Calculated properties

Task: estimate the MACE-MPA-0 (machine-learned potential) result for GaIn2N5Y2 (space group R-3m, No. 166).
Answer: lowest optical phonon frequency at Γ (imaginary shown as negative) 55.08 1/cm

Q: What does PET-MAD-S 1.6+D3(BJ) (machine-learned potential) give for InS2Sc (space group R-3m, No. 166)?
A: The lowest optical phonon frequency at Γ (imaginary shown as negative) is 33.86 1/cm.

Task: estimate the optPBE-vdW result for Sc2Si (space group P-3m1, No. 164).
Answer: lowest optical phonon frequency at Γ (imaginary shown as negative) 173.6 1/cm

Task: estimate the GAM result for Be2CdZnS4 (space group P3m1).
Answer: lowest optical phonon frequency at Γ (imaginary shown as negative) 48.07 1/cm, orientationally averaged electronic relative permittivity ε_r,∞ 5.124, long-wavelength refractive index n_∞ averaged over polarisation directions 2.264 and optical anisotropy Δn (n_e − n_o) 0.100

Measurements on unstrained O2Zr (phase not stated) find a thermal conductivity of 2.1 W/(m K) (ceramic, 298 K) and a thermal conductivity of 2 W/(m K) (ceramic, stabilised).
Q: What does r2SCAN give for rutile-type O2Zr (space group P42/mnm, No. 136) (+3% biaxial strain in the (001) plane)?
A: The lowest optical phonon frequency at Γ (imaginary shown as negative) is 123.4 1/cm, the lattice thermal conductivity (κ_xx + κ_yy + κ_zz)/3 at 300 K is 11.95 W m-1 K-1, the κ_L (⊥ c, 300 K) is 9.276 W m-1 K-1, the κ_L,c(300 K) is 17.29 W m-1 K-1 and the average lattice thermal conductivity of the isotopically pure crystal at 300 K is 12.07 W m-1 K-1.

Q: What does PET-MAD-S 1.6 (machine-learned potential) give for RaBaSe2 (space group R-3m)?
A: The lowest optical phonon frequency at Γ (imaginary shown as negative) is 64.21 1/cm.

Task: estimate the r2SCAN+D3(BJ) result for AuH4NS4W (space group I-4, No. 82).
Answer: lowest optical phonon frequency at Γ (imaginary shown as negative) -180.5 1/cm

Task: estimate the PET-MAD-S 1.6 (machine-learned potential) result for Ag2Rb2SeTe (space group P-6m2, No. 187) (-3% biaxial strain in the (10-10) plane, other dimensions held).
Answer: lowest optical phonon frequency at Γ (imaginary shown as negative) 43.69 1/cm